DFT results

| Crystal | Method | Remark | Result |
|---|---|---|---|
| orthorhombic ScAlN₂(110) [wurtzite (10-10)] on cubic SrTiO₃(110) | r²SCAN+rVV10 | - | interfacial work of separation 1.46 J/m2; d_min (film–substrate) 1.78 Å; interface dipole potential -0.262 eV |
| rosiaite-type PbSb₂O₆(101̄2) on an orthorhombic NaAlF₄(010) substrate | r²SCAN+rVV10 with HSE06 band edges | - | valence band offset Ev(film) − Ev(substrate) 3.53 eV; conduction band offset Ec(film) − Ec(substrate) -2.55 eV |
| cubic LaTe(100) on β-PbF₂(110) | r²SCAN+rVV10 | this method failed a lab check: work of separation | interfacial work of separation 1.15 J/m2 |
| Im-3m V(111) on P-421m BaSe3(100) | r²SCAN+rVV10 | this method failed a lab check: work of separation | interfacial work of separation 4.29 J/m2 |
| Au/SiGe(110) Schottky junction | r²SCAN with HSE06 band edges | - | electron barrier height 0.791 eV; hole barrier height 0.243 eV |
| fcc Cu(111) on monoclinic As₂S₃(010) | r²SCAN+rVV10 | - | d_min (film–substrate) 2.22 Å; interface dipole potential 0.121 eV |
| ZrSi2-type HfGe₂(010) on β-Ta₂N(0001) | r²SCAN+rVV10 | - | interfacial work of separation 4.59 J/m2; d_min (film–substrate) 2.67 Å; contact potential difference 0.236 eV |
| amorphous SiO₂/HfO₂ gate stack with 75% Nb–25% Sm oxide dipole layer | r2SCAN meta-GGA | a learned potential made the glass | Vt shift -0.210 V; thickness gain 3.24 Å; formation energy per cation from the crystalline oxide -0.147 eV |
| Mo/BP(110) Schottky junction | r²SCAN with HSE06 band edges | this method failed a lab check: a barrier's change between two contacts on one III–V crystal; this method failed a lab check: a barrier's change between two nitrides or other such compounds on Si or Ge | electron barrier height 1.02 eV; hole barrier height 0.930 eV |
| Ia-3 Tm2O3(110) on Fd-3m Si(110) | r²SCAN+rVV10 | - | interfacial work of separation 2.08 J/m2; d_min (film–substrate) 1.71 Å; interface dipole potential -3.23 eV |
| monoclinic ZrSe₃(101) on a monoclinic Ba₂Bi₂O₅(100) substrate | r²SCAN+rVV10 with HSE06 band edges | - | valence band offset Ev(film) − Ev(substrate) 1.58 eV; conduction band offset Ec(film) − Ec(substrate) -0.197 eV |
| cubic TiC(100)/cubic GaSb(100) interface | r²SCAN+rVV10 with HSE06 band edges | this method failed a lab check: a barrier's change between two metals on one substrate | electron barrier height 0.772 eV; hole barrier height -0.158 eV |
| monoclinic LaNbO₄(110) on a tetragonal Ba₂OTe(001) substrate | r²SCAN+rVV10 with HSE06 band edges | - | valence band offset Ev(film) − Ev(substrate) -2.23 eV; conduction band offset Ec(film) − Ec(substrate) 0.617 eV |
| orthorhombic PtO₂(110) on half-Heusler ThNiSn(100) | r²SCAN+rVV10 | - | interfacial work of separation 4.25 J/m2; d_min (film–substrate) 1.96 Å; interface dipole potential 3.15 eV |
| P21/c Mg3P2O8(011) on F-43m BN(110) | r²SCAN+rVV10 with HSE06 band edges | - | valence band offset Ev(film) − Ev(substrate) -1.62 eV; conduction band offset Ec(film) − Ec(substrate) -0.172 eV |
| tetragonal TiSb₂(112) on rhombohedral Pt₃Te₄(0001) | r²SCAN+rVV10 | - | interfacial work of separation 0.724 J/m2; d_min (film–substrate) 2.85 Å; contact potential difference -0.263 eV |